SiClCH3 adsorbed on the W(110) surface was studied in rev-vdW-DF2 (remark: some starts fell apart, so it may be short-lived), where its total net Bader charge summed over the adsorbate atoms equals -0.36 e, its Δφ on adsorption at 1.14 nm² per adsorbate equals 0.00 eV and its highest adsorbate normal-mode frequency (harmonic approximation) equals 3027 1/cm.